Computed values

Ga on Al's site near the interface of amorphous Al2O3 on amorphous InGaZn4O7, 1.8 Å into the amorphous Al2O3 from interface 2, at a site bonded to 5 O, Fermi level at the VBM of amorphous InGaZn4O7, against α-Ga and fcc Al by r²SCAN (remark: one site in one model; not converged with the cell's size; not checked against measurements) => E_form(q = +2) 3.61 eV
hydroxylated α-cristobalite SiO2(101) (single silanols, 4.9 OH/nm²), reaction O-InMe(dmp)* + H2O → O-In(OH)(dmp)* + CH4 (co-reactant's ligand exchange; following O-H* + InMe2(dmp) → O-InMe(dmp)* + CH4; the grafted In is bonded to one O of the surface; dmp = 3-dimethylaminopropyl), 1.63 nm² cell by r²SCAN+rVV10 => length of the newly formed In–O bond in the product 2.02 Å, length of the newly formed H–O bond in the product 1.00 Å
clean monoclinic HfO2(-111) surface, Br atom (in Br3Si; bonded to Si) of reacted SiBr4 (split into Br3Si (on Hf and O) and Br (on Hf)), coverage 0.76 per nm² by r²SCAN on r²SCAN+rVV10 geometries (remark: other products may be lower) => initial-state Bader charge of Br (no core hole) -0.65 e, atoms-in-molecules (AIM) charge on Br with the core vacancy present and its charge counted 0.09 e, increase in the adsorbate's Bader electron population with the core hole (an overestimate of the charge transfer) 0.14
amorphous In-Zn-O with In:Zn = 5:1, O atom (bonded to 4 In at 2.08 to 2.30 Å), defect-free, quenched sample 5 by r²SCAN (remark: such values missed their lab check; a learned potential made the glass) => ¹⁷O quadrupolar coupling constant C_Q 1.61 MHz, asymmetry parameter of the nuclear quadrupole interaction 0.76
m-ZrO2, niobium at the zirconium position paired with germanium at the zirconium position, charge -2, spin 1/2, about C1 symmetry, nucleus: Nb with 7 O at 2.00 to 2.28 Å, part of the defect and with the most spin by PBEsol on HSE06 geometries (remark: not checked against measurements) => CQ(⁹³Nb) -95.3 MHz
amorphous In-Ga-O with In:Ga = 2:1, O atom (bonded to 3 In; to 4 In without the defect; 2.70 Å from the defect) at an O vacancy holding one H (charge -1; as H on metal; the missing O was bonded to 4 In; nearest metals In at 2.0 Å, In at 2.2 Å, In at 2.4 Å, In at 2.6 Å and Ga at 3.4 Å) by r²SCAN (remark: such values missed their lab check; a learned potential made the glass; it may ionize in a larger cell; metals trap two of the electrons, and in HSE06 such forms are almost never as stable as charge +1; includes a lasting rearrangement of the glass) => ¹⁷O quadrupolar coupling constant C_Q 4.23 MHz, asymmetry parameter of the nuclear quadrupole interaction 0.45
GaP, hydrogen interstitial paired with zinc at the gallium position, in its lowest form at each charge by HSE06 (remark: not checked against measurements) => minimum principal component of the elastic dipole tensor for q = 0 (positive = expansive) 4.3 eV, median of the three elastic dipole tensor eigenvalues for the defect with charge 0 (positive when the crystal tends to expand) 4.3 eV, highest principal component of the elastic dipole tensor, P_max (charge state 0, positive for expansion of the host) 7.0 eV
single adatom of In at a step of type A (square microfacet) on Ir(111) by r²SCAN+rVV10 => d(Ir)_min at the bottom of the step 2.79 Å, Bader charge at the step's foot 0.66 e, Hirshfeld local magnetic moment magnitude at the bottom of the step 0.00 Bohr magnetons
GaN, fluorine interstitial paired with indium at the gallium position, charge 0, spin 1/2, about C1 symmetry, nucleus: Ga with 4 N at 1.91 to 1.94 Å, 1.91 Å from the atom with the most spin by r²SCAN on HSE06 geometries (remark: this charge is never the stable one) => CQ(⁶⁹Ga) 13.9 MHz, net spin within the atom's Voronoi cell -0.002 electrons
GaInZnO4 (R3m), strontium at the indium position, ordered model, charge -1 by r²SCAN => Sr displacement from the ideal lattice site 0.00 Å
substrate-free film with 6 layers of cations cut parallel to (001) from a theta-phase Al2O3 crystal (C2/m), indexed on a 11.8 × 2.9 × 5.6 Å cell, bare by r²SCAN+rVV10 (remark: not checked against measurements; the k-mesh can miss a band edge) => ionisation energy (mean of both faces) 8.63 eV, average electron affinity (EA) of the top and bottom surfaces 4.70 eV, calculated band-gap energy (counting any surface states) 3.93 eV
bare m-WO3(001) surface, ordered monolayer of C6H6O (R-OH → RO* + H*, R = phenyl, H* on a surface anion), 3.69 molecules per nm², 2 per cell by optB88-vdW on rev-vdW-DF2 geometries (remark: not checked against measurements; protons moved, so the layer isn't quite the equation's product) => grafting energy per molecule from the vapour onto the ungrafted surface (favourable when negative) -1.51 eV
amorphous Ga-Zn-O with Ga:Zn = 2:1, Ga atom (bonded to 5 O; 3.66 Å from the defect) at an O vacancy holding one H (charge -1; as H on metal; the missing O was bonded to 2 Ga and 1 Zn; nearest metals Zn at 1.8 Å, Ga at 1.8 Å, Ga at 2.4 Å, Ga at 3.0 Å and Ga at 3.2 Å) by LAK on r²SCAN geometries (remark: such values missed their lab check; a learned potential made the glass; it may ionize in a larger cell; metals trap two of the electrons) => ⁷¹Ga QCC (C_Q) 30.6 MHz
Si(111), with one Cl on each top Si atom, recoil ejection of Cl from the surface, kick 50° from the outward normal at a random open azimuth to the Cl atom, which has 1 Cl-Si bond to the surface and is outermost, 1.15 nm² cell at 0 K by r²SCAN (remark: Bader's method divides the host's own bonds unreliably) => average QTAIM charge of the Si atoms directly bonded to it before the impulse 0.76 e
third transition state (TS3) on the pathway in which HF2⁻ attacks TaO(OH)2-OTaO(OH)2 (a cluster representing Ta2O5) in water and cleaves its Ta–O bond, 2 further explicit waters, etchant at 1 mol/L, a path on which the metal first binds the new group; at this point: Ta-O breaks by ωB97M-V/SMD//B3LYP-D4 => bond order (Wiberg) of the Ta–O linkage to the departing fragment 0.03, IAO-derived charge of the tantalum center 2.00 e, IAO charge on the leaving O -0.79 e
ordered Hf0.5Zr0.5O2 (Cmmm), lithium at the zirconium position, in the growth that favours it most, with chemical potentials relative to the elements of -2.77 eV for Li and -9.04 eV for Zr by r²SCAN with HSE06 band edges + a polaron self-interaction correction (remark: the host itself is unstable; the chemical potentials are unsure; not checked against measurements) => E_form at the VBM (q = -2) 7.23 eV
WCl5 adsorbed on bare AlN(10-10), coverage 1.08 per nm², intact by rev-vdW-DF2//r²SCAN+rVV10 (remark: not checked against measurements; at best metastable, as a reacted form is lower in r2SCAN+rVV10) => ΔE_ads (negative means binding) -5.28 eV
h-BN, carbon at the nitrogen position paired with carbon at the boron position, at the measured lattice, charge +1, spin 1/2, about C2v symmetry, nucleus: C with 2 N at 1.36 Å and 1 C at 1.43 Å, part of the defect, 1.43 Å from the atom with the most spin by r²SCAN on HSE06 geometries (remark: in a test radical the isotropic part was over 25% off the all-electron value) => ¹³C isotropic hyperfine parameter a_iso -22.0 MHz, anisotropic ¹³C HFC A_aniso (A∥ = A_iso + 2A_aniso) -0.78 MHz
N diffusion along the coincidence interface of Mo(110) with N-terminated wurtzite AlN(000-1), matched at 6:5 surface cells, rotated by 19.5°, AlN strained by 1.4% and -0.6% by PBEsol (remark: the same calculation in r2SCAN missed its lab check; an idealized interface) => relative stability of substitutional N (energy above the lowest-energy N state there) 0.16 eV, relative energy of interstitial N, referenced to the most stable N state there 0.00 eV
bare (110) surface of In0.5Ga0.5As, etch step *AsH2 + *AsH → *As + AsH3(g) (AsH3 forming from AsH2 and a neighbouring AsH; once the site has reacted with 3 HBr), 1.46 nm² cell by HSE06-D3(BJ)//r²SCAN+rVV10 (remark: its k-points omit Γ, so the gap may be too wide; the alloy is an ordered stand-in; the initial surface may have a lower form) => calculated band gap of the thin slab before the reaction step, including surface states 2.04 eV, highest occupied orbital energy of the initial slab on the absolute vacuum scale -6.23 eV, pre-reaction lowest unoccupied energy level of the slab with respect to vacuum -4.19 eV
interstitial H in a non-crystalline In-W-Zn mixed oxide (In:W:Zn = 3:1:2 by moles of metal), 155-atom sample no. 5 by r²SCAN + transition-state theory (remark: a learned potential made the glass; the activation energy is too high, to judge by measurements on In-Ga-Zn oxides) => base-10 logarithm of the defect diffusivity in cm²/s at 100 °C, Fermi energy at the conduction band edge, with trapping at charge -1 -21.8, base-10 logarithm of the defect diffusivity in cm²/s at 200 °C, Fermi energy at the conduction band edge, with trapping at charge -1 -17.4, base-10 logarithm of the defect diffusivity in cm²/s at 300 °C, Fermi energy at the conduction band edge, with trapping at charge -1 -14.6, base-10 logarithm of the defect diffusivity in cm²/s at 400 °C, Fermi energy at the conduction band edge, with trapping at charge -1 -12.6
MoSi2 (I4/mmm), Mo on Si's site by PBEsol + dilute-defect thermodynamics (remark: not checked against measurements; may not be converged with the cell's size) => effective formation energy at 300 °C in the stoichiometric crystal 5.00 eV, E_f^eff (300 °C, 0.2 at.% excess Mo) 0.00 eV, E_f^eff (300 °C, 0.2 at.% excess Si) 8.57 eV
C on Si's site near the interface of SiO2 on the polar faces of 4H-SiC (model 3), 0.8 Å into the 4H-SiC from interface 1, the Si face, (0001), of 4H-SiC against SiO2, at a site bonded to 3 C + 1 O by r²SCAN (remark: one site in one model; shallow levels aren't counted) => equilibrium defect charge at EF − EV = 0, referenced to the 4H-SiC valence band 0.00 e, q(EF = EC), 4H-SiC -1 e
β-Si3N4(0001) with 6.0 OH and 6.0 NH per nm², band of the Si-O stretch of OH bonded to Si (3 modes per cell) at the reacting site before the step O-H* + HfCl4 → O-HfCl3* + HCl, 1.5 nm² cell by PBEsol (remark: not checked against measurements; rough, from few k-points) => IR band intensity per simulation cell (sum over both field directions parallel to the surface) 410 km/mol